According to r²SCAN, a Ga atom (bonded to 4 O at 1.82 to 1.85 Å) in underdense amorphous InGaZnO₄ of density 5.24 g/cm³ (defect-free quenched configuration #5) (remark: such values missed their lab check; a learned potential made the glass) has a ⁷¹Ga QCC (C_Q) of -13.5 MHz and an EFG asymmetry parameter η of 0.29.